Simulation summary

alpha-Ga$_{2}$O$_{3}$ (#167), -1.2% biaxial strain in the (0001) plane | HSE06@PBE | theoretical minimum direct band gap: 4.900 eV; vs experimental value: unstrained Ga2O3 (α (corundum), R-3c): smallest direct gap = 5.3 eV
Ca$_{6}$N$_{2}$PSb (#123) | DFT-PBE | theoretical minimum direct band gap: 0.537 eV
NaLi2F3 (P2/m) | DFT (r2SCAN) | theoretical minimum direct band gap: 8.557 eV
GeSc4Te7 (P-3m1) | DFT (r2SCAN) | theoretical minimum direct band gap: 1.193 eV
GaB$_{3}$N$_{3}$P (#25) | HSE06@PBE | theoretical minimum direct band gap: 2.487 eV
3R-CuInO$_{2}$, -1% biaxial strain in the (0001) plane | revPBE (remark: doubtful: the gap is so narrow that the bands may be crossed or inverted) | theoretical minimum direct band gap: 0.478 eV
CaMgTe$_{2}$ (#156) | GW (G₀W₀@PBE) | theoretical minimum direct band gap: 3.596 eV
zinc blende CdSe | PBEsol0 | theoretical minimum direct band gap: 1.853 eV; vs experimental value: band gap = 1.7 eV (sphalerite, 300 K, direct)
Li2HgI4 (I-4) | revPBE+D3(BJ) | theoretical minimum direct band gap: 2.221 eV
SnO, isolated sheet, +4% uniaxial strain in its plane, at right angles to a shortest lattice vector, other dimensions held | DFT-PBEsol | theoretical minimum direct band gap: 2.731 eV
HfSn$_{3}$S$_{8}$ (#166) | B3LYP | theoretical minimum direct band gap: 1.998 eV
ZrCl$_{4}$ (#13), +2.4% biaxial strain in the (010) plane, other dimensions held | PBE+D3(BJ) | theoretical minimum direct band gap: 3.657 eV